{"formula": "SrPbZr2O6", "sg": "#25", "xc": "HSE06@PBE", "computed band gap [eV]": 4.73}
{"formula": "In", "sg": "#166", "xc": "PBEsol", "highest zone-centre vibration of the computed cell [cm⁻¹]": 141.6}